DFT results

HfPdSi (P21/m), neutral Pd vacancy (next to 5 Hf, 3 Pd and 4 Si), 36-atom cell, from the pure elements; r2SCAN; E_f: 2.57 eV
ordered Sr0.5Ca0.5Te2 (P4/nbm), neutral Sr vacancy, 24-atom cell, chemical potentials of the pure elements; MS0; E_f: 4.54 eV
Ga2 In5 P3 Sb4 (Cm), neutral In interstitial, 42-atom cell, chemical potentials of the pure elements; r2SCAN+D3(BJ); E_f: 1.11 eV
MoSi3C4 (P1), neutral C vacancy (site 2 of 4), 32-atom cell, from the pure elements; r2SCAN; E_f: 1.65 eV
Mo1 Nb1 Pt14 (P4/mmm), neutral Pt vacancy (site 3 of 5), 32-atom cell, chemical potentials of the pure elements; r2SCAN; E_f: 1.94 eV
Ag1 Cs1 Rb1 Sb1 (P21/m), neutral Rb vacancy, 32-atom cell, chemical potentials of the pure elements; PBEsol; E_f: 1.54 eV
Ga1 In1 Se1 Te1 (R3m), neutral In vacancy (next to 1 Ga and 3 Te), 32-atom cell, chemical potentials of the pure elements; PET-OMat-S+D3(BJ) (machine-learned potential); E_f: 2.28 eV
Ir6 La1 Sn4 (P-6m2), neutral Sn vacancy (6-fold site), 33-atom cell, chemical potentials of the pure elements; r2SCAN; E_f: 3.25 eV
As1 P2 Y4 (P21/m), neutral antisite P on the As sublattice, 28-atom cell, chemical potentials of the pure elements; r2SCAN+SOC (remark: doubtful: it includes the strain energy of another functional's geometry); E_f: 0.10 eV
Ga1 In6 P6 Sb1 (Cm), neutral antisite Ga on the In sublattice (site 2 of 6), 42-atom cell, chemical potentials of the pure elements; PBEsol (remark: doubtful: it relaxed to a cell whose proportions differ from the given one's by over 8%); E_f: -0.23 eV
In3 N1 P2 (Cm), neutral N vacancy (site 1 of 2), 36-atom cell, chemical potentials of the pure elements; HSE06 (remark: doubtful: it includes the strain energy of another functional's geometry); E_f: 0.91 eV
C4 Ti2 V1 W1 (R-3m), neutral C vacancy (next to 3 Ti and 3 V), 32-atom cell, chemical potentials of the pure elements; r2SCAN+SOC; E_f: 0.65 eV
La2YLuO6 (R3), neutral Lu interstitial, 30-atom cell, from the pure elements; r2SCAN+D3(BJ)-ATM (remark: doubtful: the cell, or its vacuum, may be too small for this result); E_f: 3.39 eV
O5 Y2 Zr1 (C2/c), neutral O vacancy (site 2 of 3), 32-atom cell, chemical potentials of the pure elements; optPBE-vdW (remark: doubtful: it includes the strain energy of another functional's geometry); E_f: 6.99 eV
ScZrZn2 (P4/mmm), neutral Sc vacancy, 32-atom cell, from the pure elements; PBEsol (remark: doubtful); E_f: 2.37 eV
Ag1 Al3 Au4 Ca2 (P-4m2), neutral interstitial O atom, 30-atom cell, chemical potentials of the pure elements; SevenNet-l3i5 (machine-learned potential); E_f: -3.06 eV